DFT results

PdNb2S4Se2 (C2/m), sheet, 1 layer | vdW-DF3-opt2 | WF 5.58 eV